First-principles data

Within PBEsol ΔSCF on r2SCAN geometries, an interstitial platinum atom in α-quartz silicon(IV) oxide (P3$_2$21) (charge +2, atom: Si with 4 O at 1.57 to 1.70 Å, 2.7 Å from the defect) (remark: such values missed their lab check; the frozen core may make Si's shifts 10 to 20% too large) is found to have a Si 2p core-electron binding energy shift (ΔCEBE) relative to the pristine lattice of 2.61 eV.

The reaction Hf(MeCp)2Me(OMe) → C14H19HfO* + H* (by C-H scission; Hf(MeCp)2Me(OMe) = methoxo(methyl)bis(methylcyclopentadienyl)hafnium) at a full inhibitor layer of ethanol (bound by EtOH → C2H5O* + ½ H2; 5.7 per nm²), less one molecule per cell, on Ru(0001) (clean surface) (1.57 nm² surface unit cell) was studied in r2SCAN+rVV10 (remark: an unconfirmed saddle; the inhibitors move aside, over an unknown barrier), where its reacting C–H bond distance at the saddle point equals 1.61 angstrom, its reacting H–Ru bond distance at the saddle point equals 1.70 angstrom and its reacting C–Ru bond distance at the saddle point equals 2.34 angstrom.